Simulation summary

CrTa4NbB6 [P2/m, no. 10]
functional: r2SCAN meta-GGA
electronic density of states near the Fermi level (within about 0.4 eV): 0.278 states/eV per atom
polycrystalline shear modulus in the Voigt-Reuss-Hill approximation: 167.3 GPa
VRH-averaged elastic modulus E: 412.1 GPa
ν (Hill average): 0.232
longitudinal sound speed in the polycrystalline material: 6.548 km/s
transverse sound velocity vt of the polycrystalline aggregate: 3.871 km/s

LiAg2TaSe4 [I-4], -4.5% uniaxial strain along [100], other dimensions held
functional: DFT (PBEsol)
elastic strain energy: 9.236 meV/atom
stress along the uniaxial loading direction (positive for tension): -2.592 GPa

ZrTa3Pt2Ge4 [Cm, no. 8], +1% [001] uniaxial strain
functional: r2SCAN meta-GGA
longest Ge–neighbour distance in the first coordination sphere: 2.966 angstrom
average lateral strain: -0.352 %

Ba4CuNiF12 [C2/m, no. 12]
functional: SevenNet-l3i5 (machine-learned potential)
softest optical mode frequency at q = 0 (negative if unstable): 16.49 cm^-1

Zr4S6SeTe [P3m1]
functional: DFT-LDA
remark: doubtful: it includes the strain energy of another functional's geometry
enthalpy of formation: -1.67 eV/atom

AlGaB4 [Immm, no. 71]
functional: v2-sregTM
calculated band-gap energy: 0.00 eV

In3Ga4AlAs8 [Pm, no. 6]
functional: PET-OMat-S (machine-learned potential)
enthalpy of formation: -0.29 eV/atom

wolframite-type MgWO4 [P2/c, no. 13], (001) in-plane biaxial strain of -0.5%
functional: DFT-LDA
electron band mass: 2.31 m0

Mo4W5 [C2/m, no. 12]
functional: LDA (VWN)
electronic density of states near the Fermi level (within about 0.2 eV): 0.549 states/eV per atom

Tl3MnCl5 [I4/mcm, no. 140]
functional: HSE06 hybrid DFT
magnetic moment per atom: 0.56 μB per atom

Nb6AlPb [Pm-3, no. 200]
functional: PET-OMAD-S (machine-learned potential)
bulk modulus: 145 GPa

Pt2Al [P63/mmc]
functional: r²SCAN+SOC
V/N: 14.7 Å^3/atom

PtNb2S4Se2 [C2/m, no. 12]
functional: r²SCAN+D3(BJ)
enthalpy of formation: -0.98 eV/atom

MgTi2C [R3m]
functional: r2SCAN meta-GGA
bulk modulus: 102 GPa

CoRu [P-3m1], on the lattice of CoFe
functional: HSE06 hybrid DFT
electronic density of states near the Fermi level (within about 0.4 eV): 0.580 states/eV per atom
electron spin polarization in an energy window around EF: -1.48 %
maximum site-projected spin moment: 2.241 μB

1T-VS2 [P-3m1, no. 164], under an applied pressure of 4.5 GPa
functional: HSE06+D3(BJ)
calculated band-gap energy: 0.00 eV